Task: estimate the PET-OMAD-S (machine-learned potential) result for Ca2Rh (Fm-3m, no. 225).
Answer: bulk modulus B0 45 GPa

Task: estimate the PET-OMAD-S (machine-learned potential) result for ordered Sn0.5Ge0.25Si0.25 (P-4m2, no. 115).
Answer: ΔEf 0.09 eV per atom